DFT results

compound & case & theory & remark & result \\
\hline
Ca/Si co-substituted wurtzite AlN with cation-site fractions of 16.7% Ca and 16.7% Si & (0001) epitaxial film, biaxial strain of -1%, alloy modelled by one Al$_{32}$Ca$_8$Si$_8$N$_{48}$ SQS, spatially uniform P reversal passing through hexagonal BN-like layers & r²SCAN & the same calculation in r2SCAN+rVV10 missed its lab check; real films switch at far lower fields & homogeneous-switching coercive field from the path's steepest slope, forward 53.2 MV/cm; ideal coercive field from the steepest point of the switching energy profile, backward 55.5 MV/cm \\
(001)-oriented polar orthorhombic Hf$_{0.5}$Zr$_{0.5}$O$_2$ (space group Pca2_1) between short-circuited titanium-terminated TiN(111) electrodes & 8 cation planes thick, ordered alloy, rock-salt TiN strained to fit the film, abrupt single-domain model, polarization counted from cubic fluorite, with 1/2 O added and 1/2 H added for each outermost cation at its top interface, polarized away from the top interface & r2SCAN+rVV10 & not checked against measurements; the film became distorted at an interface & normalized out-of-plane polarization P/P$_{bulk}$ in the middle of the film 95 % \\
HfF4(100) & ligand transfer F* + CH3COOH → CH3COO* + HF, which hands CH3COO to a top Hf atom (originally bonded to 6 F), 1.52 nm² cell & r2SCAN+rVV10 & - & QTAIM charge of the reacting Hf atom in the transition state 2.92 e; QTAIM charge of the reacting F atom in the transition state -0.73 e; QTAIM charge of the reacting H atom in the transition state 0.73 e \\
protonolysis reaction SiHCl$_2$NH$_2$(g) + NH$_3$(g) → SiHCl(NH$_2$)$_2$(g) + HCl(g) & - & transition-state theory with Eckart tunneling on r2SCAN-D4//ωB97X-D3(BJ) & the same calculation in ωB97M-V missed its lab check on rates & log10 of the bimolecular rate constant in cm³/(molecule·s) at 100 °C (high-pressure limit) -15.7; log10 of the bimolecular rate constant in cm³/(molecule·s) at 200 °C (high-pressure limit) -15.4; log10 of the bimolecular rate constant in cm³/(molecule·s) at 300 °C (high-pressure limit) -15.1; log10 of the bimolecular rate constant in cm³/(molecule·s) at 400 °C (high-pressure limit) -14.9 \\
bare Ru(0001) & band of the antisymmetric deformation of CH3 bonded to N (the lower in wavenumber of 2 such; one mode per cell) at the reacting site after the step NMe2* → MeN=CH2* + H* (earlier: NMe2 is adsorbed alone), 1.0 nm² cell & rev-vdW-DF2 & such values missed their lab check in r2SCAN+rVV10; the product may have lower forms & harmonic normal-mode frequency 1382 cm^-1 \\
a-SiO$_2$ with 4.1 surface OH sites per nm² & band of the antisymmetric C-H stretch of CH3 bonded to C (2 modes per cell) at the reacting site after the step O-H* + O-Si(nPr)Cl2* → (O)2Si(nPr)Cl* + HCl (earlier: Si(nPr)Cl3 binds at O-H and loses Cl as HCl), cell area 1.5 nm² & r2SCAN+rVV10 & not checked against measurements; one small patch, and a learned potential made the glass; the product may have lower forms & infrared intensity I$_⊥$ (per cell, field perpendicular to the surface plane) 4.0 km/mol \\
a single Bi adatom at a B step (with a triangular microfacet) of Ag(111) & - & GGA-PBEsol & the same calculation in r2SCAN+rVV10 missed its lab check on metal adatoms & adsorption energy at the step foot, relative to the free atom (negative = bound) -3.561 eV \\
WSi$_2$(112) surface reaction SiH$_4$* → SiH$_3$* + H* (tetragonal structure, Si-terminated slab, 14.5 at./nm² of preadsorbed Si) & surface cell area 1.24 nm² & harmonic transition-state theory on rev-vdW-DF2 & this method missed its lab check on clean surfaces' barriers; the surface itself rearranges; the layer rearranges into a lower form than its reference; an adsorbed state may be short-lived; the search may have missed a lower arrangement of the layer & log10 of the forward rate constant in s⁻¹ at 200 °C 7.0; log10 of the forward rate constant in s⁻¹ at 300 °C 7.7; log10 of the forward rate constant in s⁻¹ at 400 °C 8.2 \\
H-terminated Si(110) (apart from the reaction site) & band of the bend of GeH bonded to three Si (2 modes per cell) at the reacting site before the step Cl* + H* → HCl(g) (at two top atoms that face each other across a trough (Ge-Cl and Ge-H)), cell area 1.3 nm² & GGA-PBEsol & not checked against measurements & infrared intensity I$_⊥$ (per cell, field perpendicular to the surface plane) 0.9 km/mol \\
bare, unpassivated (101) surface of the anatase polymorph of TiO$_2$ & C atom (bonded to O and 2 C, and to O of the surface) of intact adsorbed hexafluoroacetylacetone (enol), surface concentration Γ = 0.86 nm⁻² & r2SCAN ΔSCF on r2SCAN+rVV10 geometries & its lab check passed, but had no case like this; at best metastable, as a reacted form is lower & C 1s binding energy (referenced to the vacuum level of the adsorbate-free surface, calibrated to one measured line) 293.98 eV \\
(0001)-oriented wurtzite-type Zn$_{0.67}$Mg$_{0.33}$O between Ti(0001) electrodes at zero bias & N = 8 cation planes, ordered zigzag-chain alloy, hcp Ti electrodes strained to the film, single domain, planes counted starting at the tail-side interface of P & r2SCAN+rVV10 & not checked against measurements; an electrode reconstructed; an interface reacted & out-of-plane polar offset Δz(cation–anion) at cation plane 7 0.67 Å; out-of-plane polar offset Δz(cation–anion) at cation plane 8 -2.55 Å \\
bilayer of MoSSe (S-Mo-Se from the bottom) on MoSSe (Se-Mo-S from the bottom) sliding from AbA BcB to AbA CaC stacking & under a normal load of 2 GPa, stacking sequence read from the bottom, uppercase = anion & optB86b-vdW & not checked against measurements; sensitive to the choice of valence shells & sliding energy barrier 29.19 meV per unit cell; area-normalised energy barrier to interlayer sliding 3.240 meV Å⁻²; maximum shear stress along the interlayer sliding path 875 MPa \\